When a substitutional Ga dopant (Ga$_{Ni}$) in fcc Ni (sublattice concentration 1/27) is calculated with DFT-HSE06 (remark: doubtful: the cells may be in different spin or electronic states, so their differences needn't come from the stated change), the density of states within about 0.4 eV of the Fermi level is 0.308 states/eV per atom, the spin polarisation near the Fermi level is -41.24 %, the net spin moment of the cell is 22.01 μB and the largest spin moment on one atom is 0.992 μB. When TaMo3Se2S4Te2 (Cm) is calculated with HISS, the density of states within about 0.4 eV of the Fermi level is 0.204 states/eV per atom. When In3N2As (P3m1) is calculated with AM05, the density of states within about 0.4 eV of the Fermi level is 0.145 states/eV per atom. We ran DFT (LDA) on a Sb atom occupying a Bi lattice site (Sb$_{Bi}$) in trigonal Ba$_{3}$ScBi$_{2}$O$_{9}$ (P$\bar{3}$m1, no. 164) (sublattice concentration 1/4) and found that its density of states within about 0.4 eV of the Fermi level is 0.120 states/eV per atom. We ran DFT (LDA) on rhombohedral Zn$_{13}$Al$_{2}$ (R$\bar{3}$m, no. 166) and found that its density of states within about 0.4 eV of the Fermi level is 0.298 states/eV per atom. When Zn substituting for Pd (4-fold site) in ZrPd6Si4 (P-6m2) (1 in 18) is calculated with DFT-HSE06, the density of states within about 0.4 eV of the Fermi level is 0.282 states/eV per atom. We ran DFT-PBEsol on ThSi2-type YSi$_{2}$ (I4$_{1}$/amd, no. 141) and found that its density of states within about 0.4 eV of the Fermi level is 0.417 states/eV per atom. We ran rev-vdW-DF2 on a neutral Cu-site vacancy (V$_{Cu}$) in rhombohedral MgSc$_{4}$PtCu$_{2}$ (R$\bar{3}$m, no. 166) (simulation box of 32 atoms) and found that its density of states within about 0.4 eV of the Fermi level is 0.875 states/eV per atom. We ran DFT-PBEsol on the neutral O interstitial (O$_{i}$) in orthorhombic ScTeS (Cmcm, no. 63) (simulation box of 36 atoms) and found that its density of states within about 0.4 eV of the Fermi level is 0.268 states/eV per atom. We ran r2SCAN+SOC on rhombohedral Ca$_{3}$Au$_{4}$ (R$\bar{3}$, no. 148) and found that its density of states within about 0.4 eV of the Fermi level is 0.417 states/eV per atom. We ran DFT-HSE06 on a neutral Al-on-Li antisite (Al$_{Li}$) in cubic LiMoOsAl (F$\bar{4}$3m, no. 216) (simulation box of 32 atoms) and found that its density of states within about 0.4 eV of the Fermi level is 0.270 states/eV per atom. We ran r2SCAN-L on orthorhombic V$_{2}$HfMoO$_{8}$ (Cmm2, no. 35) and found that its density of states within about 0.4 eV of the Fermi level is 0.402 states/eV per atom, its spin polarisation near the Fermi level is 48.41 % and its largest spin moment on one atom is 1.269 μB. When a Ga atom occupying a Pd lattice site (Ga$_{Pd}$) in MnP-type PdSi (Pnma, no. 62) (sublattice concentration 1/16) is calculated with TM, the density of states within about 0.4 eV of the Fermi level is 0.318 states/eV per atom. When P substituting for C in TiNb2C2 (C2/c) (1 in 12) is calculated with GAM, the density of states within about 0.4 eV of the Fermi level is 0.534 states/eV per atom. When cubic Hf$_{4}$Co$_{7}$Ge$_{6}$ (Im$\bar{3}$m, no. 229) is calculated with r2SCAN+rVV10, the density of states within about 0.4 eV of the Fermi level is 0.488 states/eV per atom. We ran DFT-r2SCAN on a Cu atom occupying a Pd lattice site (Cu$_{Pd}$) (site 2 of 2) in orthorhombic NaPd$_{3}$Ge$_{2}$ (Imma, no. 74) (sublattice concentration 1/18) and found that its density of states within about 0.4 eV of the Fermi level is 0.233 states/eV per atom. We ran DFT-PBEsol on orthorhombic ZrNiSi (Pnma, no. 62) and found that its density of states within about 0.4 eV of the Fermi level is 0.478 states/eV per atom. We ran DFT-HSE06 on Zn substituting for Sn (6-fold site) in LaRuSn3 (I4mm) (1 in 15) and found that its density of states within about 0.4 eV of the Fermi level is 0.366 states/eV per atom. We ran DFT-PBEsol on an Au atom occupying a Pt lattice site (Au$_{Pt}$) in tetragonal Pt$_{2}$CuGa (P4/mmm, no. 123) (doped with 25% gold) and found that its density of states within about 0.4 eV of the Fermi level is 0.257 states/eV per atom. We ran r2SCAN+SOC on epsilon-TiO (remark: doubtful: the average over energy may be far from the value at the Fermi level itself, and can even change the other way) and found that its density of states within about 0.4 eV of the Fermi level is 0.178 states/eV per atom. We ran DFT-PBEsol on tetragonal Sc$_{8}$Sn$_{3}$Bi (I4mm, no. 107) and found that its density of states within about 0.4 eV of the Fermi level is 0.909 states/eV per atom and its energy of mixing from Sc2Sn and Sc2Bi in the P4/nmm structure is -7.084 meV/atom. We ran DFT-HSE06 on tetragonal Cu$_{3}$AlS$_{4}$ (I$\bar{4}$2m, no. 121) and found that its density of states within about 0.4 eV of the Fermi level is 0.525 states/eV per atom. When orthorhombic Pt$_{5}$Ag$_{3}$ (Amm2, no. 38) is calculated with HISS, the density of states within about 0.4 eV of the Fermi level is 0.497 states/eV per atom. When a neutral Cu-on-Ag antisite in AgCu6 (R-3) (28-atom cell) is calculated with DFT-r2SCAN, the density of states within about 0.4 eV of the Fermi level is 0.290 states/eV per atom. We ran rev-vdW-DF2 on a neutral Mo-site vacancy (V$_{Mo}$) (next to 6 Mo and 2 Ti) in tetragonal TiMo$_{8}$ (I4/mmm, no. 139) (simulation box of 27 atoms) and found that its density of states within about 0.4 eV of the Fermi level is 0.733 states/eV per atom. We ran r2SCAN+SOC on an In atom occupying a Ga lattice site (In$_{Ga}$) in tetragonal Ti$_{3}$MoGa$_{2}$ (P4/mmm, no. 123) (sublattice concentration 1/8) and found that its density of states within about 0.4 eV of the Fermi level is 0.645 states/eV per atom. We ran r2SCAN+D3(BJ) on a neutral Mo-site vacancy (v$_{Mo}$) (next to 8 V) in rhombohedral V$_{4}$Mo$_{3}$ (R$\bar{3}$m, no. 166) (simulation box of 28 atoms) and found that its density of states within about 0.4 eV of the Fermi level is 0.914 states/eV per atom. We ran r2SCAN-L on a neutral S vacancy (next to 2 Mo and 1 Ti) in Ti2WMoS8 (Pmm2) (24-atom cell) and found that its density of states within about 0.4 eV of the Fermi level is 0.456 states/eV per atom. We ran DFT-PBEsol on a Zr atom occupying a Ca lattice site (Zr$_{Ca}$) (12-fold site) in tetragonal Ca$_{3}$Cu (P4/mmm, no. 123) (sublattice concentration 1/24) and found that its density of states within about 0.4 eV of the Fermi level is 1.025 states/eV per atom. We ran DFT-r2SCAN on a neutral Cu-on-Zr antisite (Cu$_{Zr}$) in tetragonal Zr$_{2}$Cu$_{2}$GeSiSb$_{2}$ (P$\bar{4}$m2, no. 115) (simulation box of 32 atoms) and found that its density of states within about 0.4 eV of the Fermi level is 0.296 states/eV per atom. When a neutral Y-on-Sc antisite (Y$_{Sc}$) in cubic YScPd$_{2}$ (Fm$\bar{3}$m, no. 225) (simulation box of 32 atoms) is calculated with r2SCAN+SOC, the density of states within about 0.4 eV of the Fermi level is 0.621 states/eV per atom. We ran DFT-r2SCAN on tetragonal NiNbGe$_{2}$ (P4/nmm, no. 129) and found that its density of states within about 0.4 eV of the Fermi level is 0.461 states/eV per atom, its spin polarisation near the Fermi level is -24.08 % and its largest spin moment on one atom is 0.428 μB.